{"compound": "BaSrHf2O6", "space_group": "P4/nbm", "method": "MACE-MPA-0 (machine-learned potential)", "ΔHf [eV atom⁻¹]": -3.53}
{"compound": "SnGe5N8", "space_group": "R-3m", "method": "DFT-LDA", "remark": "doubtful: it includes the strain energy of another functional's geometry", "ΔHf [eV atom⁻¹]": -0.21}
{"compound": "ScGaAl2O6", "space_group": "R3", "method": "MACE-MPA-0+D3(BJ) (machine-learned potential)", "ΔHf [eV atom⁻¹]": -3.06}
{"compound": "WMo3O12", "space_group": "Pm", "method": "GGA-PBEsol", "remark": "doubtful: it includes the strain energy of another functional's geometry", "ΔHf [eV atom⁻¹]": -1.97}
{"compound": "Mg2CdZn3O6", "space_group": "Cm", "method": "DFT-LDA", "remark": "doubtful: it includes the strain energy of another functional's geometry", "ΔHf [eV atom⁻¹]": -2.04}
{"compound": "ZrGeSiO6", "space_group": "P2", "method": "r²SCAN", "ΔHf [eV atom⁻¹]": -2.73}
{"compound": "TiPdAgSi", "space_group": "F-43m", "method": "GGA-PBEsol", "ΔHf [eV atom⁻¹]": -0.34}
{"compound": "Hf8C5", "space_group": "R-3m", "method": "r²SCAN", "ΔHf [eV atom⁻¹]": -0.94}
{"compound": "BaCrSb2", "space_group": "I4/mmm", "method": "SevenNet-l3i5 (machine-learned potential)", "remark": "doubtful: it relaxed to a cell whose proportions differ from the given one's by over 8%", "ΔHf [eV atom⁻¹]": -0.44}
{"compound": "cubic SrHfO3", "space_group": "Pm-3m", "method": "GGA-PBEsol", "ΔHf [eV atom⁻¹]": -3.37, "measured": "SrHfO3 (Pnma): formation enthalpy = -426.26 kcal/mol (298 K)"}
{"compound": "La2TiGaO6", "space_group": "R-3", "method": "GGA-PBE", "remark": "doubtful: it includes the strain energy of another functional's geometry", "ΔHf [eV atom⁻¹]": -2.85}
{"compound": "In3BP4", "space_group": "Pmmm", "method": "GGA-PBEsol", "ΔHf [eV atom⁻¹]": 0.44}
{"compound": "Hf2N2O", "space_group": "I4/mmm", "method": "r²SCAN", "ΔHf [eV atom⁻¹]": -2.54}
{"compound": "Li2TaNbO6", "space_group": "C2/m", "method": "GGA-PBEsol", "ΔHf [eV atom⁻¹]": -2.68}
{"compound": "MoReS4", "space_group": "P-6m2", "method": "rev-vdW-DF2", "ΔHf [eV atom⁻¹]": -0.71}
{"compound": "NiPt3Si4", "space_group": "I4mm", "method": "revTPSS", "remark": "doubtful: it includes the strain energy of another functional's geometry", "ΔHf [eV atom⁻¹]": -0.60}